First-principles data

- orthorhombic ordered NbZr0.5Ti0.5O4 in Pmm2, no. 25: MACE-MPA-0 (machine-learned potential) (remark: without LO-TO splitting) maximum zone-center phonon frequency (no LO-TO splitting) 608 1/cm
- hexagonal copper(II) oxide in P6_3/mmc, no. 194, +1% biaxial strain in the (0001) plane: LDA (remark: doubtful: it relaxed to a cell whose proportions differ from the given one's by over 8%) density of states N(E) averaged over approximately E_F ± 0.4 eV 0.980 states/eV per atom, strain energy 3.474 meV per atom, mean in-plane stress (negative in compression) 4.457 GPa
- rhombohedral TaAl5 in R-3c, no. 167: GGA-PBEsol density of states N(E) averaged over approximately E_F ± 0.4 eV 0.273 states/eV per atom
- ScNbN2I2 in P-6m2: rev-vdW-DF2 (remark: doubtful: the average over energy may be far from the value at the Fermi level itself, and can even change the other way) density of states N(E) averaged over approximately E_F ± 0.2 eV 0.674 states/eV per atom